Simulation summary

With r²SCAN+rVV10, we obtain for CsSnSbTe3 (space group P21/m) a crystallographic density D_x of 5.26 g/cm^3, a decomposition energy (negative if stable) of 6 meV/atom and a cohesive energy E_c of 2.95 eV atom⁻¹. Calculations on tetragonal Nb₈Ta (space group I4/mmm) with r²SCAN yield a crystallographic density D_x of 9.45 g/cm^3, a decomposition energy (negative if stable) of 1 meV/atom, a cohesive energy E_c of 6.60 eV atom⁻¹ and a total density of states (TDOS) at E_F of 1.38 per eV per atom. With r²SCAN, we obtain for tetragonal Ga₃Fe₂Mn₄ (space group I4/mmm) a crystallographic density D_x of 7.27 g/cm^3, a decomposition energy (negative if stable) of 83 meV/atom, a cohesive energy E_c of 3.51 eV atom⁻¹ and a total density of states (TDOS) at E_F of 0.47 per eV per atom. Calculations on hexagonal BiNi₂S (space group P6̄m2) with r²SCAN yield a crystallographic density D_x of 9.11 g/cm^3, a decomposition energy (negative if stable) of 236 meV/atom, a cohesive energy E_c of 3.68 eV atom⁻¹ and a total density of states (TDOS) at E_F of 0.64 per eV per atom. With r²SCAN, we obtain for tetragonal ZnVNb₄Sb₂ (space group I4/mcm) a crystallographic density D_x of 8.60 g/cm^3, a decomposition energy (negative if stable) of 31 meV/atom, a cohesive energy E_c of 4.91 eV atom⁻¹ and a total density of states (TDOS) at E_F of 0.51 per eV per atom. With r²SCAN+rVV10, we obtain for monoclinic Sc₃Se₂S₂ (space group C2/m) a crystallographic density D_x of 4.03 g/cm^3, a decomposition energy (negative if stable) of 2 meV/atom, a cohesive energy E_c of 5.56 eV atom⁻¹ and a total density of states (TDOS) at E_F of 0.28 per eV per atom. With r²SCAN, we obtain for monoclinic La₂C₃N₆ (space group C2/m) a crystallographic density D_x of 4.00 g/cm^3 and a cohesive energy E_c of 6.33 eV atom⁻¹. Calculations on Ti6Ga2C (space group P-3m1) with GGA-PBEsol yield a crystallographic density D_x of 5.51 g/cm^3, a decomposition energy (negative if stable) of 49 meV/atom and a total density of states (TDOS) at E_F of 1.26 per eV per atom. Calculations on Hf2Ti3C4 (space group C2/m) with r²SCAN yield a crystallographic density D_x of 8.17 g/cm^3, a decomposition energy (negative if stable) of 23 meV/atom, a cohesive energy E_c of 7.34 eV atom⁻¹ and a total density of states (TDOS) at E_F of 0.33 per eV per atom. Calculations on orthorhombic CuLu₂CsSe₄ (space group Cmcm) with r²SCAN yield a crystallographic density D_x of 6.80 g/cm^3, a decomposition energy (negative if stable) of 35 meV/atom and a cohesive energy E_c of 4.57 eV atom⁻¹. With r²SCAN, we obtain for monoclinic MoZr₅ (space group C2/m) a crystallographic density D_x of 7.00 g/cm^3, a decomposition energy (negative if stable) of 59 meV/atom, a cohesive energy E_c of 5.65 eV atom⁻¹ and a total density of states (TDOS) at E_F of 1.18 per eV per atom. As measured, ZnGeAs2 (I-42d) has a density of 5.32 g/cm³ (chalcopyrite). Calculations on chalcopyrite ZnGeAs₂ with r²SCAN yield a crystallographic density D_x of 5.30 g/cm^3, a decomposition energy (negative if stable) of -61 meV/atom and a cohesive energy E_c of 2.99 eV atom⁻¹.